DFT results

Compound; Space group; System; Theory; Remark; Electron work function [eV]
(101̄0) ZrCu₃ surface; P6₃/mmc; 9.7 Å thin film; optB88-vdW; -; 3.48
(101̄0) Y₆FeSn₂ surface; P6̄2m; 7.0 Å thin film; PBEsol+SOC; -; 3.24
(110) MgAgCuIn surface; F4̄3m; 9.2 Å thin film; DFT (PBEsol); doubtful: the cells may differ in a second way, such as a distortion that only some of them made, so their differences needn't come from the stated change; 4.19
(0001) Ti₂Pd₂Sn surface; R3̄m; 4.7 Å thin film; vdW-DF; doubtful; 3.80
Ca2Zn3Ge; Pmc21; (110) surface, 3.8 Å film; hybrid DFT (HSE06); -; 4.25
Au4Ag7Sb; C2/m; (110) surface, 11.2 Å film; r²SCAN+D3(BJ); -; 4.52
Fe₂Co₃; -; (0001) slab, roughly 10 Å in thickness, corresponding to a {111} face of the cubic parent; PBEsol+SOC; not the ground state; 5.20
(001) Pd₂Ni surface; C2/m; 11.6 Å thin film; DFT (PBEsol); -; 5.05
Zr₂Zn₂GaAl; -; (112̄0) slab, thickness ~8 Å, Sn replacing the outermost Al atoms; DFT (r2SCAN); -; 4.59
(110) Fe₅Co₃PdNi surface; P4mm; 3.8 Å thin film; HISS; -; 4.20
(010) Nb₂Te₃ surface; P2₁/m; 8.9 Å thin film; DFT (PBEsol); -; 4.60
Sc5Fe; C2/m; (100) surface, 5.1 Å film; DFT (r2SCAN); -; 3.35
(101̄0) AuZn₅ surface; P6̄2m; 8.2 Å thin film; vdW-DF-C09; -; 3.21
(101) Zr₄CuAs surface; P4/mcc; 8.3 Å thin film; DFT (r2SCAN); -; 3.53
YRuRhSn; F-43m; (110) surface, 6.9 Å film; DFT (r2SCAN); -; 3.73
HfTaS₂Se₂; C2/m; two-dimensional structure, 2 layers thick; rVV10; -; 5.14